Simulation summary

Q: What does r2SCAN+rVV10 give for Cs3TbTm2Te6 (C2/m)?
A: The electron m* (∥ b) is 0.39 m_0, the m_e*[100] is 0.40 m_0 and the effective mass of electrons along the ab-plane normal is 0.58 m_0.

Q: What does r2SCAN+U give for LiCdWF8 (I-4)?
A: The effective mass of electrons in the (001) plane is 4.9 m_0.

Q: What does r²SCAN give for LiNbF6 (R-3)?
A: The effective mass of electrons in the (001) plane is 37 m_0 and the electron effective mass along c is 23 m_0.

Task: estimate the r2SCAN+rVV10 result for LiBa2UTe5 (Cmc21).
Answer: m_e*[100] 2.3 m_0, electron effective mass along c 2.8 m_0 and electron m* (∥ b) 10 m_0

Q: What does r²SCAN give for Cs3NaW2O8 (P-3m1)?
A: The effective mass of electrons in the (001) plane is 7.4 m_0 and the electron effective mass along c is 3.5 m_0.

Task: estimate the r2SCAN+U+rVV10 result for CaMnCl6 (C2).
Answer: effective mass m_n* for electrons 9° away from [101] 0.98 m_0, electron m* (∥ b) 2.3 m_0 and effective mass m_n* for electrons 5° away from [10−1] 12 m_0

Q: What does r²SCAN give for RbHgF4 (C2/c)?
A: The electron effective mass along c is 14 m_0 and the electron m* (∥ b) is 16 m_0.

Task: estimate the r2SCAN+rVV10 result for RbPaSeS2 (P4/mmm).
Answer: effective mass of electrons in the (001) plane 3.8 m_0 and electron effective mass along c 5.8 m_0

Task: estimate the r²SCAN result for Pb3Cu3(PO4)4 (C2/c).
Answer: electron m* (∥ b) 23 m_0 and electron effective mass at 7° from the c axis 27 m_0

Task: estimate the r2SCAN+rVV10 result for Ba5Cd2Sb4O2 (C2/m).
Answer: electron m* (∥ b) 0.14 m_0, effective mass m_n* for electrons 2° away from [10−1] 0.78 m_0 and electron effective mass at 22° from c* 2.2 m_0

Task: estimate the r²SCAN result for monazite-type BiPO4.
Answer: electron effective mass in a direction tilted 17 degrees from the a axis 0.53 m_0, electron effective mass at 17° from c* 0.98 m_0 and electron m* (∥ b) 1.1 m_0

Task: estimate the r2SCAN+rVV10 result for AuSbS2 (R-3m).
Answer: effective mass of electrons in the (001) plane 0.20 m_0 and electron effective mass along c 1.9 m_0

Task: estimate the r2SCAN+rVV10 result for C7H2Cl3N (P21/c).
Answer: electron effective mass in a direction tilted 25 degrees from the a axis 3.0 m_0, effective mass m_n* for electrons 9° away from [101] 10 m_0 and electron m* (∥ b) 18 m_0

Task: estimate the r²SCAN result for FrOCN (Ima2).
Answer: electron m* (∥ b) 0.45 m_0, electron effective mass along c 0.46 m_0 and m_e*[100] 0.55 m_0

Q: What does r2SCAN+rVV10 give for ordered Na3Sb0.5P0.5 (P-6m2)?
A: The effective mass of electrons in the (001) plane is 0.14 m_0 and the electron effective mass along c is 0.13 m_0.

Task: estimate the r2SCAN+rVV10 result for Ca(PF6)2 (P-4m2).
Answer: effective mass of electrons in the (001) plane 0.65 m_0 and electron effective mass along c 0.68 m_0

Task: estimate the r2SCAN+U result for Na2FeSnO4 (P2/m).
Answer: electron m* (∥ b) 0.39 m_0, electron effective mass at 17° from the c axis 0.43 m_0 and effective mass of conduction electrons along a direction inclined 17° to the reciprocal lattice vector a* 0.48 m_0

Task: estimate the r²SCAN result for KLiBi2F8 (P-1).
Answer: effective mass m_n* for electrons 24° away from [10−1] 0.53 m_0, effective mass m_n* for electrons 13° away from [101] 0.55 m_0 and electron effective mass m* along a direction tilted 8° from the reciprocal axis b* 0.96 m_0

Task: estimate the r²SCAN result for RbNa3(NO3)4 (R32).
Answer: effective mass of electrons in the (001) plane 2.1 m_0 and electron effective mass along c 5.4 m_0

Q: What does r2SCAN+rVV10 give for C12H24Cl4CuN6O8S2 (P-1)?
A: The effective mass m_n* for electrons 9° away from [110] is 4.0 m_0 and the effective mass m_n* for electrons 9° away from [1−10] is 28 m_0.

Q: What does r2SCAN+rVV10 give for SnSi2Te6 (C2/c)?
A: The electron effective mass in a direction tilted 8 degrees from the a axis is 0.15 m_0, the electron effective mass at 8° from c* is 0.64 m_0 and the electron m* (∥ b) is 1.6 m_0.

Q: What does r²SCAN give for La2Hf2O7 (P21)?
A: The m_e*[100] is 1.9 m_0 and the electron m* (∥ b) is 11 m_0.

Task: estimate the r2SCAN+rVV10 result for Na2Pb3NpSe6 (C2/m).
Answer: electron effective mass at 6° from the c axis 4.4 m_0, electron m* (∥ b) 5.8 m_0 and effective mass of conduction electrons along a direction inclined 6° to the reciprocal lattice vector a* 11 m_0

Task: estimate the r²SCAN result for Ba3TiO5 (I4/mcm).
Answer: effective mass of electrons in the (001) plane 1.8 m_0 and electron effective mass along c 1.1 m_0

Task: estimate the r2SCAN+rVV10 result for Rb2NpPuSe4 (P2/m).
Answer: electron m* (∥ b) 3.4 m_0 and effective mass of conduction electrons along a direction inclined 8° to the reciprocal lattice vector a* 44 m_0

Task: estimate the r²SCAN result for Rb3NaPbO4 (P21/c).
Answer: electron m* (∥ b) 0.48 m_0, effective mass m_n* for electrons 13° away from [10−1] 0.50 m_0 and effective mass m_n* for electrons 12° away from [101] 0.51 m_0

Task: estimate the r2SCAN+rVV10 result for Fr2PBr5 (I4mm).
Answer: effective mass of electrons in the (001) plane 0.64 m_0 and electron effective mass along c 1.2 m_0

Task: estimate the r²SCAN result for KLiCu2Se2 (P-3m1).
Answer: effective mass of electrons in the (001) plane 0.12 m_0 and electron effective mass along c 0.36 m_0

Q: What does r2SCAN+rVV10 give for BaLaAs2S6 (P21/c)?
A: The m_e*[100] is 0.41 m_0, the electron m* (∥ b) is 3.2 m_0 and the effective mass of electrons along the ab-plane normal is 4.7 m_0.

Q: What does r2SCAN+rVV10 give for AgIn3Se5 (P1)?
A: The effective mass m_n* for electrons 17° away from [1−1−1] is 0.14 m_0 and the electron effective mass perpendicular to that direction is 0.12 m_0.

Q: What does r²SCAN give for AgGaCr2O8 (P-3)?
A: The effective mass of electrons in the (001) plane is 3.2 m_0 and the electron effective mass along c is 5.4 m_0.

Q: What does r²SCAN give for MgZn2TeO6 (C2/c)?
A: The effective mass of conduction electrons along a direction inclined 10° to the reciprocal lattice vector a* is 0.32 m_0, the electron m* (∥ b) is 0.35 m_0 and the electron effective mass at 10° from the c axis is 0.42 m_0.